{"formula": "TiVSn2O8", "sg": "No. 71", "xc": "AM05", "total magnetic moment per atom [μ_B/atom]": 0.08}
{"formula": "Sr3S2Se", "sg": "No. 164", "xc": "revTPSS", "formation energy per atom [eV per atom]": -2.24}
{"formula": "Ti2Te", "sg": "No. 194", "xc": "HISS+SOC", "remark": "without LO-TO splitting", "top zone-centre optical mode [cm^-1]": 347}
{"formula": "La3YO", "sg": "No. 221", "xc": "hybrid DFT (HSE06)", "remark": "without LO-TO splitting", "top zone-centre optical mode [cm^-1]": 262}
{"formula": "Ba2SrAs2", "sg": "No. 164", "case": "(0001) in-plane biaxial strain of +1.5%, no out-of-plane cell relaxation", "xc": "PET-OMAD-S (machine-learned potential)", "ΔE vs. the undeformed cell [meV/atom]": 3.941, "⟨σ∥⟩ (tension positive) [GPa]": 1.160}
{"formula": "CaPbHf2O6", "sg": "No. 44", "xc": "DFT (PBEsol)", "calculated Eg [eV]": 3.27}
{"formula": "magnesium telluride", "sg": "No. 160", "case": "ε_biax = -0.5% in the (0001) plane", "xc": "DFT (PBEsol)", "remark": "without LO-TO splitting", "top zone-centre optical mode [cm^-1]": 272}
{"formula": "ordered Mg0.5Zn0.5KH2F", "sg": "No. 139", "xc": "DFT (PBEsol)", "remark": "doubtful", "orientationally averaged electronic relative permittivity εr,∞": 3.410, "long-wavelength refractive index n∞ averaged over polarisation directions": 1.847}
{"formula": "BaSn3Te4", "sg": "No. 65", "case": "cell parameters taken from BaPb3Te4", "xc": "DFT (r2SCAN)", "calculated Eg [eV]": 0.67}
{"formula": "ordered AgZnAl0.5Ga0.5S3", "sg": "No. 1", "xc": "DFT (r2SCAN)", "calculated Eg [eV]": 1.52}
{"formula": "HfInSeS", "sg": "No. 160", "xc": "MACE-MPA-0 (machine-learned potential)", "V/N [Å3/atom]": 25.9}
{"formula": "MgZn3Se3Te", "sg": "Amm2", "case": "-3% biaxial strain in the (001) plane", "xc": "hybrid DFT (HSE06)", "calculated Eg [eV]": 2.09}
{"formula": "zinc-blende InP", "sg": "F-43m", "case": "+1.8% shear strain between [001] and [110]", "xc": "DFT (PBEsol)", "calculated min. direct gap [eV]": 0.503, "experiment": "unstrained InP (F-43m): band gap 1.29 eV (298 K)"}
{"formula": "SrTiSb", "sg": "No. 139", "case": "cell parameters taken from SrScSb", "xc": "PBEsol+DMFT", "maximum dynamically screened moment of a d shell in the paramagnetic state [μ_B]": 1.478, "largest unscreened (instantaneous) d-shell local moment [μ_B]": 2.085}
{"formula": "copper aluminium ditelluride", "sg": "No. 6", "case": "under 2 GPa pressure", "xc": "rVV10", "V/N [Å3/atom]": 25.3}
{"formula": "Cu2CdSnSeTe3", "sg": "No. 8", "xc": "DFT (PBEsol)", "Debye characteristic temperature from elastic data [K]": 199.2}
{"formula": "VCuSe2", "sg": "P63mc", "xc": "hybrid DFT (HSE06)", "V/N [Å3/atom]": 17.2}
{"formula": "Ga3TeSe2", "sg": "Cm", "xc": "r2SCAN+D4", "remark": "doubtful: it includes the strain energy of another functional's geometry", "formation energy per atom [eV per atom]": -0.58}
{"formula": "ZrTiSnS6", "sg": "Cm", "xc": "PBEsol+DMFT", "maximum dynamically screened moment of a d shell in the paramagnetic state [μ_B]": 0.031, "largest unscreened (instantaneous) d-shell local moment [μ_B]": 1.422}
{"formula": "polonium(IV) oxide", "sg": "No. 225", "xc": "SOGGA", "remark": "without LO-TO splitting", "top zone-centre optical mode [cm^-1]": 458}
{"formula": "Pd5Ge", "sg": "No. 12", "xc": "hybrid DFT (HSE06)", "lowest zone-centre optic mode frequency (negative when imaginary) [cm^-1]": 61.61}
{"formula": "Nb3RuN4", "sg": "No. 164", "xc": "PET-MAD-S 1.6 (machine-learned potential)", "VRH shear modulus G [GPa]": 164.7, "Young's modulus (Voigt–Reuss–Hill average) [GPa]": 411.8, "elastic stiffness coefficient c11 [GPa]": 409.0, "elastic stiffness coefficient c12 [GPa]": 186.9, "elastic stiffness coefficient c13 [GPa]": 163.6, "elastic stiffness coefficient c33 [GPa]": 670.8}
{"formula": "YAlIn2N4", "sg": "No. 111", "xc": "TM", "hole effective mass mh* harmonically averaged over directions [mₑ]": 1.109}
{"formula": "Hg2MnZnS2Se2", "sg": "No. 1", "case": "(001) in-plane biaxial strain of +3%, no out-of-plane cell relaxation", "xc": "PBEsol+DMFT", "maximum dynamically screened moment of a d shell in the paramagnetic state [μ_B]": 4.821, "largest unscreened (instantaneous) d-shell local moment [μ_B]": 4.840}
{"formula": "MgScIrPt", "sg": "No. 99", "xc": "DFT (PBEsol)", "electronic DOS in a window of about ±0.2 eV centered on the Fermi energy [states/eV per atom]": 0.281, "VRH shear modulus G [GPa]": 58.91, "Young's modulus (Voigt–Reuss–Hill average) [GPa]": 156.8, "elastic stiffness coefficient c11 [GPa]": 192.6, "elastic stiffness coefficient c12 [GPa]": 153.0, "elastic stiffness coefficient c13 [GPa]": 114.7}
{"formula": "SrThCl6", "sg": "No. 148", "case": "[11-20]–[0001] shear strain: +2.25%", "xc": "MS0", "calculated min. direct gap [eV]": 5.266}
{"formula": "TaMoW2", "sg": "No. 225", "xc": "DFT (PBEsol)", "lowest zone-centre optic mode frequency (negative when imaginary) [cm^-1]": 168.5, "mean free path of electrons at 300 K [nm]": 18.82}
{"formula": "Ag2Ni3Zn", "sg": "No. 123", "xc": "DFT (PBEsol)", "lowest zone-centre optic mode frequency (negative when imaginary) [cm^-1]": 91.88}
{"formula": "iridium monoboride", "sg": "No. 194", "xc": "DFT (r2SCAN)", "calculated Eg [eV]": 0.00}
{"formula": "ordered AlSe0.5S0.5", "sg": "No. 160", "xc": "GAM", "orientationally averaged electronic relative permittivity εr,∞": 5.849, "long-wavelength refractive index n∞ averaged over polarisation directions": 2.418, "extraordinary minus ordinary refractive index": -0.352}
{"formula": "SrBaNI", "sg": "No. 164", "xc": "DFT (r2SCAN)", "formation energy per atom [eV per atom]": -1.36}
{"formula": "Sr3ZnCuO5", "sg": "No. 44", "xc": "DFT (r2SCAN)", "formation energy per atom [eV per atom]": -2.25}